With r²SCAN+rVV10, we obtain for a (131)-oriented Ge5Te6 surface (C2/m) (Ge2Te3 (out of Ge5Te6) termination above Ge5Te6) a workfunction of 4.8 eV.

Calculations on the (010) surface of SrRh2Ga2 (Fddd) (ending in Ga over SrRh2) with r2SCAN yield an out-of-plane displacement of outer gallium atoms (positive away from the slab centre) of -0.15 Å.

With r²SCAN with HSE06 band edges, we obtain for a Se vacancy in ordered CuGa0.5Al0.5SeS (C2) (in the growth that favours it most) a formation energy for E_F in the middle of the band gap of 2.12 eV.

Calculations on the (001) face of stibivanite-2O (VSb2O5) (a half-occupied layer of O termination above a half-occupied layer of Sb, a half-occupied layer of V, a half-occupied layer of O, a half-occupied layer of O, O, a half-occupied layer of O, a half-occupied layer of V, a half-occupied layer of Sb, 2 Sb, V, 2 O, a half-occupied layer of O and 4 O, from the bulk band edges) with r²SCAN+U yield a valence band maximum below the vacuum level of 5.5 eV.

With HSE06, we obtain for a (10-10)-oriented BTO surface (P63/mmc) (a half-occupied layer of Ba2O2 termination above 2 O, from the bulk band edges) a valence band maximum below the vacuum level of 5.0 eV.

With r2SCAN, we obtain for a (103)-oriented TbPd2Si2 surface (I4/mmm) (Pd termination above Si) a mean of the two principal surface stresses (tension positive) of 1.1 N/m.

With r2SCAN, we obtain for a (110)-oriented InAl2N3 surface (Cmc21) (InAlN termination above N) an E_SS − E_V (filled surface states) of 0.31 eV, a bulk CBM minus lowest unoccupied surface-state energy of 0.27 eV and a mean of the two principal surface stresses (tension positive) of 0.0 N/m.

With r2SCAN, we obtain for a (0001)-oriented LiYGa4 surface (P-6m2) (Li termination above Ga and, on the other side, Ga termination above Ga and Y) a mean E_surf of 0.85 J m⁻² and an average tensile surface stress (τ_11 + τ_22)/2 of 0.7 N/m.